Computed values

crystal	space group	theory	elastic stiffness c44 [GPa]	Poisson's ratio νH in the Hill approximation	polycrystalline longitudinal elastic wave velocity vl [km/s]	speed of sound (shear waves, polycrystal) [km/s]	Debye temperature from elastic constants [K]
SnPtGe	F-43m	DFT (PBEsol)	14.66	0.426	3.668	1.316	163.2
VCrNi8	P4/m	MACE-MPA-0 (machine-learned potential)	131.7	0.303	6.200	3.297	491.1
Rh2CuAl2	P3m1	PET-OMat-S (machine-learned potential)	31.50	0.347	5.453	2.639	356.3
Ni2PdSi2	P4/mbm	SevenNet-0 (machine-learned potential)	43.01	0.388	5.636	2.414	352.2